Simulation summary

Formula, Space group, Case, Functional, Result
CaIn2Sn2, P-3m1, -, DFT-HSE06, computed electronic band gap 0.00 eV
LiKSe, P4/nmm, -, rSCAN, computed smallest direct gap 3.187 eV
r-BN, R3m, at 2 gigapascals, r2SCAN+rVV10, relative volume change -4.156 %
AlNaAsH, P6_3mc, +1% [11-20] uniaxial strain, DFT-HSE06, computed electronic band gap 2.72 eV
LaTeSe2O, P4/nmm, -, N12, formation energy -1.57 eV/atom
PtSn2Ti2S10, P-3m1, -, rVV10, c33 38.19 GPa; c44 11.22 GPa; polycrystalline Poisson's ratio ν (Hill average) 0.256
Al4CdAs4Te, R3m, -, DFT-r2SCAN, hole effective mass (harmonic mean over directions) 0.390 mₑ
Al3GaZn2O8, R-3m, -, B3PW91, computed smallest direct gap 5.814 eV